Simulation summary

formula, space group, functional, result
Ga2NAs, Cm, DFT-r2SCAN, lattice parameter along the a axis 13.39 Å; length of lattice vector b 3.590 Å; length of lattice vector c 8.580 Å; ρ 5.730 g/cc; average nearest-neighbor distance ⟨dNN⟩ 2.121 Å; interaxial angle β in the conventional cell 105.7 °
Zr2Nb4C3N3, P3m1, DFT-PBE, mean atomic volume 11.4 Å³ per atom